First-principles data

- ZnCd3O4 (P-43m): PBEsol calculated energy gap between occupied and unoccupied states 0.000 eV
- W4Se5Te3 (Cm): HSE06@PBE calculated widest band gap in the vicinity of the Fermi level 1.072 eV, calculated energy gap between occupied and unoccupied states 1.072 eV